The ligand transfer F* + CH3COCl → Cl* + CH3COF, which hands Cl to a top Zn atom (originally bonded to 4 F and 1 O) on surface-fluorinated wurtzite ZnO(10-10), θ(F) = 11.9 nm⁻² (simulation cell with a 1.34 nm² cross-section parallel to the surface) was studied in r²SCAN+rVV10 (remark: the surface is metastable, as it has a lower form), where its chlorine-zinc distance in the transition-state geometry, for the bond that forms equals 2.43 angstrom, its carbon-fluorine distance in the transition-state geometry, for the bond that forms equals 2.59 angstrom, its r(C-Cl) at the TS, bond broken equals 2.48 angstrom, its r(F-Zn) at the TS, bond broken equals 2.03 angstrom and its lower bound on the magnitude of the transition-state imaginary frequency equals 56 cm^-1.